Calculated properties

Mg2CoZn3 (R-3m, no. 166), (11-20) slab by r2SCAN meta-GGA → electron work function 4.11 eV
CaNb6Sn6 (P6/mmm) by r2SCAN+rVV10 → total magnetic moment per atom 0.00 μB per atom